Within ωB97M-V//ωB97X-D3(BJ), the gas-phase ion-pair formation e⁻ + ZnMeEt → ZnMe⁻ + C2H5⁺ + e⁻ (remark: not checked against measurements) is found to have a thermodynamic energy threshold E_thr at 0 K of 10.07 eV.
the gas-phase dissociation Ta(O)Me⁺ → TaO⁺ + CH3 was studied in ωB97M-V//ωB97X-D3(BJ) (remark: not checked against measurements), where its ΔE of dissociation at 0 K equals 3.31 eV.
Br atom transfer from adsorbed SiHBr2 to the Si-terminated (112) surface of tetragonal WSi2, leaving SiHBr* was studied in harmonic transition-state theory on optB88-vdW//rev-vdW-DF2 (remark: the same calculation in rev-vdW-DF2 missed its lab check on barriers; the surface itself rearranges; no saddle, as the path falls straight to the products), where its log10(k_rev/s⁻¹) at 300 °C, per site at unit coverages equals 8.3.
Within RPBE-D3//r²SCAN+rVV10, Zr(NMe2)4 adsorbed on Si(100)-(2×1), with one Cl on each dimer atom (non-dissociative adsorption, θ = 0.85 nm⁻²) (remark: not checked against measurements; the gap nearly closes, so it's sensitive to the cell and method; at best metastable, as a reacted form is lower in r2SCAN+rVV10) is found to have an adsorbate binding energy Eb (more negative = stronger binding) of -0.57 eV.
cyclo[C(CH2)CHCHCHCH](ads) on Pt(111) was studied in detailed balance with unit sticking on optB88-vdW//rev-vdW-DF2 (remark: the same calculation in rev-vdW-DF2 missed its lab check on binding energies), where its common logarithm of the desorption rate coefficient k_des in s⁻¹ at 200 °C equals -14.2, its common logarithm of the desorption rate coefficient k_des in s⁻¹ at 300 °C equals -8.4 and its common logarithm of the desorption rate coefficient k_des in s⁻¹ at 400 °C equals -4.4.
Br⁻ formation from gaseous MoBr3 by electron-induced ion-pair dissociation, leaving MoBr2⁺ was studied in ωB97M-V//ωB97X-D3(BJ) (remark: not checked against measurements), where its thermodynamic energy threshold E_thr at 0 K equals 8.50 eV.
ZrO2 in the tetragonal P42/nmc phase with 12.5% aluminum and 6.25% tungsten substitution on the cation sublattice (relaxed lattice parameters and positions (zero stress), one Zr26Al4W2O64 SQS, no configurational averaging) was studied in r²SCAN+rVV10 (remark: this method missed its lab check; the tetragonal cell is distorted, and is tetragonal only on average), where its mean strain-clamped static permittivity, electronic plus ionic equals 31.6, its lowest principal static κ at fixed strain equals 19.3, its intermediate principal value of the clamped static dielectric tensor equals 30.4 and its largest principal low-frequency dielectric constant, clamped (fixed strain) equals 45.0.
the gas-phase DEA pathway of Fe(CO)3(N2) with Fe(CO)3⁻ as the ionic fragment and N2 as the neutral fragment was studied in r²SCAN-D4//ωB97X-D3(BJ) (remark: not checked against measurements; a ground state's spin is unsure), where its thermodynamic energy threshold E_thr at 0 K equals -1.05 eV.
Within ωB97X-D3(BJ), gas-phase silyl group transfer between TaBr5 and SiH4 producing Ta(SiH3)Br4 and HBr is found to have a length of the newly formed Ta–Si bond in the first product of 2.60 angstrom, a Mayer bond order of the new Ta-Si bond in the first product of 0.97, a q_Hirshfeld(Ta) in product 1 of 0.41 e, a length of the newly formed H–Br bond in the second product of 1.42 angstrom and a second-product Mayer bond order for the newly created H–Br bond of 0.99.
Ta(NH3)Br5* dissociation to Ta(NH3)Br4* + Br* over ε-TaN(10-11) with N termination was studied in harmonic transition-state theory on rev-vdW-DF2 (remark: this method missed its lab check on barriers; the saddle is mainly another motion than the bond's breaking), where its log10(kf/s⁻¹) at 200 °C equals 11.5, its log10(kf/s⁻¹) at 300 °C equals 11.6, its log10(kf/s⁻¹) at 400 °C equals 11.6 and its log10(k_rev/s⁻¹) at 300 °C, per site at unit coverages equals -18.7.
Within harmonic transition-state theory on rev-vdW-DF2, the elementary step BHI2* + * → BHI* + I* on Mo(321) (remark: this method missed its lab check on barriers; no saddle, as the path falls straight to the products; further bonds break past the saddle) is found to have a log10(kf/s⁻¹) at 200 °C of 12.5, a log10(kf/s⁻¹) at 300 °C of 12.5, a log10(kf/s⁻¹) at 400 °C of 12.5, a log10(k_rev/s⁻¹) at 300 °C, per site at unit coverages of -15.4 and a log10 of the reactive sticking coefficient at 300 °C of 0.0.
The etch step (*O)3Sn(OH) + HF(g) + H2O(g) → (*O)3SnF + H2O(g) + H2O(g) (HF replacing OH, with H2O as the proton's relay; Sn in place of the reacting Si atom) on SiO2(101) surface in the α-cristobalite phase with a silanol number of 4.9 OH/nm² (single silanols) (1.63 nm² surface cell) was studied in rev-vdW-DF2//r²SCAN+rVV10 (remark: not checked against measurements), where its reaction energy from separated reactants to separated products equals -0.07 eV, its reaction energy before product desorption (relative to isolated reactants) equals -1.36 eV and its energy required to desorb both gaseous products equals 1.29 eV.
Within transition-state theory on rev-vdW-DF2//r²SCAN+rVV10, the reaction [C6H4N3]* + HfCp(NMe2)3 → NMe2* + [C6H4N3]Hf(C5H5)(NMe2)2* (HfCp(NMe2)3 = (cyclopentadienyl)tris(dimethylamido)hafnium) at a full inhibitor layer of benzotriazole (bound by benzotriazole → C6H4N3* + ½ H2; 4.7 per nm²) on bare Cu(111) surface (1.48 nm² slab cell, gas phase at 10 Pa) (remark: not checked against measurements; a structure isn't fully relaxed; a surface atom is drawn up, over an unknown barrier; from a constrained structure, not a true saddle; with estimated vibrations) is found to have a log10 of the first-order rate constant for reaction of the adsorbed species, in s⁻¹, at 250 °C of -56.2.
Within ωB97M-V//ωB97X-D3(BJ), dissociative electron ionisation of an isolated Ni(C2H4)(CO) molecule into Ni(C2H4)⁺, neutral CO and 2 outgoing electrons (remark: not checked against measurements; unsure, as CCSD(T) disagrees) is found to have a thermodynamic energy threshold E_thr at 0 K of 8.22 eV.
wurtzite Al0.67Sc0.33N with B on 8.33% of the cation sites (stress-free, one quasi-random Al28Sc16B4N48 cell) was studied in r²SCAN+rVV10 (remark: this method missed its lab check), where its high-frequency dielectric constant perpendicular to the c axis equals 5.12 and its extraordinary component of the high-frequency dielectric tensor, E ∥ c equals 5.35.
cyclo[CCHCHCHCHCH](ads) on Rh(211) was studied in rev-vdW-DF2 (remark: this method missed its lab check), where its formation energy (reference species: CH4(g), H2(g)) equals 4.61 eV.
Within scalar-relativistic ωB97M-V, the Cl–Ru pair (neutral atoms, isolated) (lowest-energy state found, with respect to the isolated atoms) (remark: not checked against measurements) is found to have a pair potential V(r) at r = 1.2 Å of 40.42 eV, a pair potential V(r) at r = 1.3 Å of 24.92 eV, a pair potential V(r) at r = 1.4 Å of 14.88 eV, a pair potential V(r) at r = 1.5 Å of 8.137 eV, a pair potential V(r) at r = 1.6 Å of 3.528 eV and a pair potential V(r) at r = 1.8 Å of -1.409 eV.
The (V_Hf + V_O) complex in m-HfO2 (charge -3, spin 1/2, on the O site with 3 Hf at a mean 2.08 Å, about C1 symmetry, nucleus: O with 4 Hf at 2.10 to 2.27 Å, 2.1 Å from the atom with the most spin) was studied in r²SCAN on HSE06 geometries, where its Voronoi atomic spin population ρ equals 0.014 electrons.
The reaction Si-CH3 + HF → Si-F + CH4 of one molecule with one Si-CH3 bond in OSG (SiCOH) with one methyl group per three Si atoms (modeled as Si30C10O55H30) (one typical bond, r = 1.84 Å, θ(Si–C–X) = 111°/111°/111°, nearest neighbors of attacked Si: 3 O and 1 C, of leaving C: 3 H and 1 Si) was studied in r²SCAN+rVV10 (remark: this method missed its lab check on reaction energies; the glass is a bond-switching model), where its ΔG of reaction with the byproduct outgassed at 25 °C, 1 bar per gas equals -1.46 eV, its ΔG of reaction with the byproduct outgassed at 400 °C, 1 bar per gas equals -1.40 eV and its ΔG of reaction with the byproduct outgassed at 900 °C, 1 bar per gas equals -1.29 eV.
Nb_C in cubic C [Fd-3m] (charge +1, atom: C with 4 C at 1.51 to 1.59 Å and 1 Nb at 2.20 Å, 2.2 Å from the defect) was studied in PBEsol ΔSCF on r²SCAN geometries (remark: such values missed their lab check), where its C 1s binding energy shift with respect to the pristine bulk equals 1.48 eV.
Within vdW-DF2, HfCp(NMe2)3 adsorbed on TiN(111), with a full layer of O in the places of the next N, and H on one O in three (coverage 0.62 per nm², reacted: HfC11H24N3 (with H from the surface, unbound)) (remark: not checked against measurements; an idealized termination; other products may be lower) is found to have a reaction energy for chemisorption from the gas, with reaction at the surface (negative = exothermic) of -1.53 eV.
Within ωB97M-V//ωB97X-D3(BJ), the gas-phase ion-pair formation e⁻ + Re(O)H → ReO⁺ + H⁻ + e⁻ (remark: not checked against measurements; a ground state's spin is unsure) is found to have a thermodynamic energy threshold E_thr at 0 K of 11.11 eV.
The model's only Si atom bonded to three O and one Si in the Si0.75Ge0.25 in a stack of SiO2/Si0.75Ge0.25(001) system with the in-plane lattice parameter fixed to that of Si was studied in PBEsol on HSE06 geometries (remark: atoms' shifts narrowly missed their lab check; one small model of the interface; the alloy is an ordered stand-in; the frozen core made Si's shifts 12% too large in test molecules), where its initial-state Si 2p binding-energy shift (relative to the mean line inside the Si0.75Ge0.25) equals 0.80 eV.
dissociative electron attachment to gas-phase Pd(PF3)2 forming PF3⁻ and Pd(PF3) was studied in ωB97M-V//ωB97X-D3(BJ) (remark: not checked against measurements), where its thermodynamic energy threshold E_thr at 0 K equals 1.53 eV.
One He atom in B- and P-doped silica glass with B:P:Si = 3:2:14 (simulated as Si28B6P4O75) (at the saddle point in the ring of 4 Si, 1 B, 2 P and 7 O atoms forming one cell's bottleneck, centered 2.03 Å from the closest atom of the undeformed glass, with a closest contact of 2.33 Å between He and O) was studied in r²SCAN+rVV10 (remark: the glass is a bond-switching model), where its Bader charge on He equals -0.02 e, its maximum atomic displacement of the glass equals 0.33 angstrom and its glass deformation energy E_def equals 0.14 eV.
Within r²SCAN+rVV10, single In atom on a freestanding hexagonal-phase SiO2 bilayer, pristine (remark: not checked against measurements) is found to have a barrier to cross the sheet from its landing position of 1.29 eV.
A freestanding 0.72-nm-thick (110)-oriented thin film of cubic Al3Sc [Pm-3m] (5 atomic planes, Al termination on each side, ordered N adsorption on the top surface at 4.2 atoms nm⁻²) was studied in r²SCAN (remark: not checked against measurements), where its adsorption energy per N atom relative to ½ N2 (negative = bound, no ZPE) equals -1.54 eV.
Within r²SCAN with HSE06 band edges, Sn_C in 4H-SiC (substitutional site 2b, coordination number 4 with Si ligands, mean bond length at the site 1.88 Å) (remark: a charge may not be stable) is found to have a most positive stable charge state of 3 e.
Within r²SCAN, the W/W via interface, bcc (001) on both sides, with 14.9 O atoms/nm² at the interface (bottom layer named first, in-plane close-packed directions parallel) (remark: an idealized interface) is found to have a Bader net charge per nm² of interface, O of -18.2 e/nm².
tetragonal Hf2Si [I4/mcm] (0.2 atomic percent excess silicon) was studied in RPBE + dilute-defect thermodynamics (remark: the same calculation in r2SCAN missed its lab check on diffusion in compounds), where its apparent activation energy for diffusion parallel to c by the Hf vacancy mechanism at 300 °C, formation and migration energies combined equals 4.54 eV, its apparent activation energy for diffusion parallel to c by the Si vacancy mechanism at 300 °C, formation and migration energies combined equals 5.62 eV, its Q_eff ∥ c (300 °C, Hf antisite-vacancy pair, formation + migration) equals 11.70 eV, its Q_eff ∥ c (300 °C, Si antisite-vacancy pair, formation + migration) equals 3.88 eV, its Q_eff for c-axis diffusion via divacancies at 300 °C, E_f + Em equals 7.26 eV and its effective activation energy of Si interstitial diffusion along the c axis at 300 °C (formation + migration) equals 3.13 eV.
The 99 O atoms in amorphous 1:2:1 indium-gallium-zinc oxide (quenched sample no. 1, free of defects) was studied in r²SCAN with semicore states (remark: such values missed their lab check; a learned potential made the glass), where its average magnitude of the ¹⁷O quadrupole coupling constant C_Q over all O atoms equals 3.99 MHz, its ⟨abs(C_Q)⟩ of ¹⁷O over the 57 sites with 3 metal–O bonds each equals 5.00 MHz and its ⟨abs(C_Q)⟩ of ¹⁷O over the 42 sites with 4 metal–O bonds each equals 2.63 MHz.
Within RPBE//r²SCAN+rVV10, the etch step (*N)3SiF + H2O(g) → (*N)2SiF(OH) + *NH (H2O breaking the Si-N back bond) on amorphous Si3N4 with 4.3 F and 4.3 NH per nm² (at the Si that starts bonded to F at 1.58, N at 1.73, N at 1.77 and N at 1.80 Å, whose 1.80 Å bond breaks, 1.16 nm² cell) (remark: not checked against measurements; one patch of a glass that a learned potential made; one site of one small amorphous model; the surface is metastable, as it has a lower form) is found to have an adsorption energy ΔE_ads of the unreacted species (more negative = more strongly bound) of -0.20 eV.